Calculated properties

compound, symmetry, system, theory, remark, result
"polar Pca2₁ phase of HfO2 with 12.5 cat.% La and compensating vacancies on 3.12% of O sites, the La filling adjacent cation planes perpendicular to b in turn", -, fully relaxed Hf28La4O62 supercell, DFT-HSE06, not checked against measurements, lattice constant a 5.288 Å; lattice constant b 5.125 Å; lattice constant c 5.140 Å
"fluorinated α-Al2O3(0001), with 10.2 F per nm²", -, "reaction Al* + F* + CH4(g) → Al(CH3)* + HF(g) at a top Al atom (originally bonded to 3 F and 3 O), in a rebuilt form of the surface, 1.37 nm² cell", ωB97M-V//r²SCAN+rVV10, "not checked against measurements; a state may be metastable; the surface has many rebuilt forms, and lower ones may exist", reaction energy of the ligand's uptake 1.94 eV
O diffusion along the coincidence interface of Cu(111) with Al-terminated wurtzite AlN(0001), -, "matched at 13:9 surface cells, rotated by 13.9°, AlN strained by -2.2% and -2.2%", DFT-r2SCAN, this method missed its lab check; an idealized interface, "activation energy including any defect formation (along [-101]) 0.73 eV; activation energy including any defect formation (along [1-21]) 0.73 eV; activation energy in the easiest direction minus the bulk's 0.13 eV; activation energy in the easiest direction minus the bulk's, plus the segregation energy -2.60 eV"
the reaction CuI* → Cu* + I* on Al-terminated θ-CuAl2(001) precovered with 6.2 C2H5 per nm², -, 1.46 nm² cell, r²SCAN+rVV10//rev-vdW-DF2, "this method puts whole depositions too far uphill; the surface itself rearranges; the layer rearranges into a higher form than its reference, and a lower one may exist; the layer rearranges into a lower form than its reference; an adsorbed atom has sunk below the surface; the layer has a lower arrangement that the search missed", reaction energy (each species adsorbed separately) -0.19 eV
amorphous In-Ga-O with In:Ga = 2:1, -, "O atom (of a hydroxyl; neighbours In at 2.17 Å (which has 6 O), In at 2.20 Å (6 O), In at 2.44 Å (6 O); H at 1.020 Å; 1.02 Å from the defect) at interstitial H (charge +1; as a hydroxyl; nearest metals In at 2.5 Å, In at 2.6 Å, In at 2.8 Å, Ga at 2.8 Å and In at 3.1 Å)", r²SCAN with a full core hole, such values missed their lab check; a learned potential made the glass, shift of the onset of the O K-edge absorption (relative to the same atom without the defect) 1.85 eV; shift of the centroid of the O K-edge absorption (relative to the same atom without the defect) 0.91 eV
phosphorus adatom on the (110) face of RuAl with both aluminum and ruthenium in the terminating layer, -, -, rev-vdW-DF2, this method missed its lab check, formation energy (against PH3(g) and H2(g)) -2.03 eV
amorphous Ga-Zn-O with Ga:Zn = 5:1, -, "Ga atom (bonded to 4 O at 1.81 to 1.87 Å), defect-free, melt-quenched sample 4", LAK on r²SCAN geometries, such values missed their lab check; a learned potential made the glass, quadrupole coupling C_Q of ⁷¹Ga 13.0 MHz
rocksalt CaO with 8 Ca replaced by Zn in a supercell of 16 formula units, -, "SQS, no configurational averaging, zero stress, space group: P1", r²SCAN+rVV10, not checked against measurements, share of O in the valence band edge 0.75; share of Zn in the valence band edge 0.24; share of Zn in the conduction band edge 0.45; share of O in the conduction band edge 0.34; share of Ca in the conduction band edge 0.21
cubic BAs (boron arsenide), F-43m, "oxygen on an arsenic site at a coherent twin boundary (CTB) on (111), polar rotation twin boundary, defect charge +1, with respect to the same defect in the bulk on the lower-energy side", HSE06 on r²SCAN geometries (VASP), not checked against measurements; uncertain by about 0.005 eV from the potential step across the fault, "site energy (1.1 Å from the fault's middle towards the cation face, in hexagonal stacking) 0.012 eV; site energy (1.7 Å from the fault's middle towards the anion face, in cubic stacking) 0.082 eV"
amorphous In-Zn oxide (In:Zn = 5:1), -, "O atom (bonded to 3 In and 1 Zn; to 4 In without the defect; 2.80 Å from the defect) at an O vacancy holding one H (charge +1; as H on metal; the missing O was bonded to 1 In and 2 Zn; nearest metals Zn at 1.8 Å, Zn at 1.9 Å, In at 2.0 Å, In at 3.2 Å and In at 3.7 Å)", DFT-r2SCAN, such values missed their lab check; a learned potential made the glass, quadrupole coupling C_Q of ¹⁷O -2.84 MHz; field-gradient asymmetry η 0.86
amorphous InGaZnO4 with a low mass density of 5.53 g cm⁻³, -, "In atom (bonded to 4 O; to 5 O without the defect; 2.51 Å from the defect) at an O vacancy with one H 2.5 Å away (charge -1; as H on metal; the missing O was bonded to 4 In; the metals nearest to the vacant site are In at 1.9 Å, In at 2.0 Å, In at 2.5 Å, In at 2.7 Å and Ga at 3.6 Å)", HSE06 on r²SCAN geometries, "such values missed their lab check, which had only other elements; a learned potential made the glass; metals trap two of the electrons, and in HSE06 such forms are almost never as stable as charge +1; includes a lasting rearrangement of the glass", quadrupole coupling C_Q of ¹¹⁵In 289 MHz
4H-SiC, P63mc, "Be on Si's site next to Be on Si's site, 4H polytype, charge -1, spin 1/2, on the hexagonal site of Si and the hexagonal site of Si, about C1 symmetry, nucleus: C with 4 Si at 1.88 to 1.93 Å, 2.96 Å from the atom with the most spin", r²SCAN on HSE06 geometries, -, net spin on the atom (in its Voronoi cell) 0.066 electrons
gas-phase dissociative ionization e⁻ + Ge(allyl)Cl3 → Ge(allyl)Cl2⁺ + Cl + 2 e⁻, -, -, CCSD(T)//ωB97X-D3(BJ), not checked against measurements, thermochemical threshold energy at 0 K 11.52 eV
O absorbed interstitially below the stepped Ir(211) surface, -, "O coverage 5.5 atoms/nm² (4 per cell), most weakly bound atom at its most stable subsurface site within 2.15 Å of the surface, the rest staying adsorbed", rev-vdW-DF2, -, height of O above the clean surface's top atoms -0.46 Å; distance from O to the nearest Ir 2.00 Å; distance from O to the nearest O 2.31 Å; distance from O to the nearest other O of the layer 2.31 Å; Bader charge of O -0.86 e
amorphous In-Zn-O with In:Zn = 1:5, -, undefected, r²SCAN with semicore states, such values missed their lab check; a learned potential made the glass, mean size of the quadrupole coupling C_Q of ¹⁷O (mean over 6 quenched samples) 2.41 MHz; mean size of the quadrupole coupling C_Q of ¹⁷O (lowest of 6 quenched samples) 2.31 MHz; mean size of the quadrupole coupling C_Q of ¹⁷O (highest of 6 quenched samples) 2.54 MHz; scatter (1σ) of the mean size of the quadrupole coupling C_Q of ¹⁷O (over 6 quenched samples) 0.08 MHz; mean size of the quadrupole coupling C_Q of ⁶⁷Zn (mean over 6 quenched samples) 20.7 MHz; mean size of the quadrupole coupling C_Q of ⁶⁷Zn (lowest of 6 quenched samples) 19.6 MHz
O vacancy near the interface of the (001) face of monoclinic ZrO2 on amorphous SiO2, -, "2-coordinated site (all Si) in amorphous SiO2, 1.9 Å away from interface 2", HISS, one site in one model; a metastable level in HSE06; the same calculation in HSE06 missed its lab check, transition level above valence band of monoclinic ZrO2 (+1/0) 1.70 eV
HfZrO4 (HZO), Pc, "N replacing O paired with N replacing O, polar orthorhombic phase, Hf and Zr in alternate (001) planes, charge +1, spin 1/2, on the O site with 1 Hf and 2 Zr at a mean 2.11 Å and the O site with 1 Hf and 2 Zr at a mean 2.11 Å, about C1 symmetry, nucleus: Zr with 5 O at 2.05 to 2.22 Å and 2 N at 2.06 to 2.20 Å, 2.06 Å from the atom with the most spin", DD-PBE0 on HSE06 geometries, -, quadrupole coupling eQVzz/h of ⁹¹Zr 53.2 MHz; net spin on the atom (in its Voronoi cell) -0.001 electrons
hexagonal TaN (tantalum mononitride), P-6m2, "chlorine trapped by the tantalum vacancy, 6 N and 7 Ta around the chlorine atom", PBEsol on rescaled r²SCAN geometries, "not checked against measurements; the small cell strains the interstitial, raising its energy", "binding energy of interstitial Cl to the vacancy (positive if they attract, without zero-point energy) 5.99 eV; binding energy of interstitial Cl to the vacancy (positive if they attract, with zero-point energy from r2SCAN) 6.02 eV"
amorphous Si2N2O, -, "reaction Si-N + H2S → Si-SH + H-N of one molecule with one Si-N bond, at one 1.87 Å bond picked for a low transition state and for a low product, with the attacked Si bonded to 1 O and 3 N, and the leaving N to 3 Si at angles of 89° and 153° to the bond", PBE0-D3(BJ) on r²SCAN+rVV10 geometries, the same calculation in r2SCAN+rVV10 missed its lab check on reaction energies; a learned potential made the glass, "reaction energy (from the free gas and the empty glass, negative if favourable) -1.11 eV"
β-gallium(III) oxide, -, "C replacing O paired with Ca replacing Ga, charge 0, spin 1/2, on the O site with 3 Ga at a mean 1.91 Å and the Ga site with 6 O at a mean 2.00 Å, about C1 symmetry, nucleus: Ga with 3 O at 1.84 to 1.87 Å and 1 C at 1.95 Å, 1.95 Å from the atom with the most spin", PBEsol on HSE06 geometries, -, quadrupole coupling eQVzz/h of ⁶⁹Ga -32.5 MHz; net spin on the atom (in its Voronoi cell) 0.017 electrons
Ge dangling bond bonded to two Si atoms and one Ge atom near the interface between SiO2 and fully relaxed Si0.5Ge0.5(001), -, "1.4 Å into the Si0.5Ge0.5 from interface 1, total charge +1, reaction: Ge-H + H on an anion → bare Ge + H2", r²SCAN + harmonic transition-state theory, one path at one site in one model; only H's modes are counted; no tunnelling; the same calculation in HSE06 missed its lab check, "kinetic isotope effect on the reverse rate, hydrogen over deuterium (at 125 °C) 2.4; kinetic isotope effect on the reverse rate, hydrogen over deuterium (at 400 °C) 2.2"
GaAs (gallium(III) arsenide), -, "Cu replacing Ga paired with O replacing As, charge -1, C3v symmetry, local vibrational mode: the only one, 2-fold degenerate", HSE06 at r²SCAN's lattice, -, "harmonic wavenumber (64-site cell, one k-point) 403 cm-1"
amorphous Ga-Zn-O with Ga:Zn = 2:1, -, "O atom (bonded to 2 Ga and 1 Zn; 3.87 Å from the defect) at interstitial H (charge +1; as a hydroxyl; nearest metals Ga at 2.3 Å, Zn at 2.6 Å, Zn at 2.6 Å, Ga at 3.1 Å and Zn at 3.1 Å)", LAK on r²SCAN geometries, such values missed their lab check; a learned potential made the glass, quadrupole coupling C_Q of ¹⁷O 4.87 MHz
R3m-phase InGaZnO4 doped on the In site at As/(As + In) = 11.1 at.% (1.4×10²¹ As atoms/cm³), -, "crystal with separate Ga and Zn layers, neutral dopants in a periodic supercell, undoped r2SCAN lattice parameters, Cs site symmetry, without SOC", HSE06 on r²SCAN geometries, "not checked against measurements; another form is close in energy, and other methods may prefer it", shift of the valence band edge on doping (aligned at the host's cores) 0.009 eV; spectral weight kept by the valence band edge 96 %; share of the valence band edge on As 0.0 %